Task: estimate the DFT (PBEsol) result for the (10-10) surface of RhCo3Pt2 in P-3m1 (4.6 Å film).
Answer: E_surf 2.37 J/m²

Q: What does DFT (PBEsol) give for YScTe3 (yttrium scandium telluride) in P21/m (remark: doubtful: the gap is so narrow that the bands may be inverted)?
A: The electron band mass is 0.52 m_e.

Task: estimate the DFT (r2SCAN) result for La4P3Sb in Pmmm.
Answer: a-axis lattice constant 4.358 angstrom, b-axis length 6.217 angstrom and unit cell dimension c 8.779 angstrom

Task: estimate the rVV10 result for a sheet of TlOCl in Pmmn (2 layers).
Answer: energy of cleavage 0.28 J/m²

Q: What does PBEsol+DMFT give for Co2Ag in P-3m1?
A: The largest local d moment surviving at long times in the paramagnet is 1.055 μ_B, the largest instantaneous d-shell magnetic moment is 1.700 μ_B and the mass enhancement m*/m is 2.745.

Task: estimate the DFT (PBEsol) result for the (11-20) surface of ScHf2Zr4 in R-3m (6.4 Å film) (remark: doubtful: this method may have relaxed the cell to another structure than the given one).
Answer: work function 3.31 eV

Task: estimate the DFT (PBEsol) result for a neutral missing Ge atom (site 2 of 6) in Ge2SiC in Pm (24-atom supercell, referenced to the pure elements).
Answer: E_form 0.42 eV

Task: estimate the HSE03 result for a (100) slab of Sc5GeSe5 in C2/m (slab thickness = 5.7 Å).
Answer: work function 3.91 eV

Task: estimate the MS1 result for P substituting for Se in MgAl2Se4 (magnesium aluminum selenide) in I-42m (1/20 substitution) (remark: doubtful: it includes the strain energy of another functional's geometry).
Answer: substitutional energy 1.82 eV

Task: estimate the DFT (r2SCAN) result for As substituting for Si (site 3 of 3) in Ge5Si3C6 in Cm (1/9 substitution).
Answer: a-axis lattice constant 5.602 angstrom, b-axis length 3.235 angstrom, unit cell dimension c 19.85 angstrom, average distance from the dopant site to its 3 nearest neighbors 2.116 angstrom and change in cell volume per atom 0.998 %

Task: estimate the DFT (PBEsol) result for a (110) thin film of Ta-W-Ru compound Ta5W4Ru (approximately 9 Å thick, with Ni on the outermost Ru sites).
Answer: work function 4.80 eV

Q: What does DFT (PBEsol) give for a neutral B vacancy in SrRu2BGe2 in P4/mmm (24-atom cell)?
A: The density of electronic states g(E) within roughly 0.4 eV on either side of the Fermi level is 0.324 states/eV per atom.

Task: estimate the DFT (r2SCAN) result for the (110) surface of La3Pt2Cu4 in C2/m (7.9 Å film).
Answer: density of electronic states g(E) within roughly 0.2 eV on either side of the Fermi level 0.587 states/eV per atom

Q: What does DFT (PBEsol) give for Au substituting for Pt (next to 4 Co, 4 Mn, 2 Ni and 2 Pt) in Mn3Co2Pt2Ni5 in Pm (1 in 4)?
A: The substitutional energy is 0.78 eV.

Task: estimate the TM result for a neutral missing S atom (site 2 of 3) in In2Ga2S5Se in C2 (simulation box of 30 atoms).
Answer: theoretical widest band gap in the vicinity of the Fermi level 0.207 eV and theoretical energy of the lowest unoccupied state relative to the highest occupied state 0.000 eV

Task: estimate the evGW0@r²SCAN result for a neutral As interstitial in GaAlAs2 in Pm (48-atom cell).
Answer: theoretical widest band gap in the vicinity of the Fermi level 0.765 eV

Q: What does DFT (PBEsol) give for a (11-20) slab of TlMnVCl6 (thallium manganese vanadium chloride) in P312 (slab thickness = 6.3 Å)?
A: The E_vac − E_CBM is 5.05 eV.

Q: What does rev-vdW-DF2 give for a (100) slab of Nb-Ga-Sn compound Nb5GaSn2 in C2/c (slab thickness = 10.6 Å)?
A: The work function is 4.51 eV.

Task: estimate the r²SCAN+rVV10 result for a (11-20) slab of Zr3NbN4 (zirconium niobium nitride) in R-3m (slab thickness = 4.8 Å).
Answer: density of electronic states g(E) within roughly 0.2 eV on either side of the Fermi level 0.642 states/eV per atom

Task: estimate the PET-OMAD-S (machine-learned potential) result for a (110) slab of Li-Zr-Rh-Sn compound LiZrRhSn in F-43m (slab thickness = 6.8 Å).
Answer: E_surf 1.55 J/m²

Task: estimate the hybrid DFT (HSE06) result for a (10-10) slab of Ca2H3Br in P-3m1 (slab thickness = 10.0 Å).
Answer: E_surf 0.86 J/m²

Q: What does LDA+U give for a freestanding sheet of MnSeF in P3m1 (1 layer thick)?
A: The net spin moment is 1.36 μB/atom.

Task: estimate the rVV10 result for SnPt2S2Se4 in Cm (remark: doubtful: the average over energy may be far from the value at the Fermi level itself, and can even change the other way).
Answer: density of electronic states g(E) within roughly 0.4 eV on either side of the Fermi level 0.157 states/eV per atom

Task: estimate the DFT (PBEsol) result for the (010) surface of RuIrCo3 in Imm2 (3.5 Å film).
Answer: mean NN distance 2.399 angstrom, film thickness (nucleus to nucleus) 1.669 angstrom and minimum atomic pair distance r_min 2.366 angstrom